bare TiN(100), reaction [C4H9S]* + MoOF4 → F* + [C4H9S]MoOF3* at a full inhibitor layer of butanethiol (bound by BuSH → C4H9S* + ½ H2; 5.6 per nm²), less one molecule per cell,, 1.78 nm² cell, gas at 10 Pa / transition-state theory on optB88-vdW//r2SCAN+rVV10 (remark: not checked against measurements; from a constrained structure, not a true saddle; in the adsorbed product the ligand only bridges to the surface; the adsorbed precursor is ionized, so this holds only at about one per cell; the product can fall back, so it assumes a further step that takes 1 s; the rate leaves out the wait in a deeper state, so may be far too fast; the reference layer relaxed to a lower form; the top may be a constrained point on the way into the layer; with estimated vibrations) / log10 of the site-normalized net reaction rate in s⁻¹ at 250 °C, with competing channels neglected: 1.3 / log10 of the site-normalized net reaction rate in s⁻¹ at 400 °C, with competing channels neglected: -2.2 / log10 of the site-normalized net reaction rate in s⁻¹ at 550 °C, with competing channels neglected: -4.3
I⁻ + SnHI dissociation channel of isolated SnHI2⁻ / ωB97M-V//ωB97X-D3(BJ) (remark: not checked against measurements) / dissociation energy D_0: 1.72 eV
Ga2O3 in the amorphous phase, O atom (bonded to 3 Ga at 1.82 to 2.01 Å) (the lower in coupling of 2 such), defect-free, quenched sample 4 / LAK on r2SCAN geometries (remark: such values missed their lab check; a learned potential made the glass) / ¹⁷O quadrupolar coupling constant C_Q: 5.36 MHz
C at the Σ3 (112) coherent twin (symmetric tilt about [1-10]) in bcc Mo, interstitial, 1.37 solute atoms per nm² / LAK + Landauer transport (remark: the same calculation in r2SCAN missed its lab check on pure metals' clean boundaries; may not be converged) / increase in resistance-area product over the clean boundary: 0.070 fΩ m² / resistance-area product: 0.736 fΩ m² / mean electron reflectivity: 45.9 % / area-normalised Landauer conductance, G/A: 0.6237 ×10¹⁵ S/m²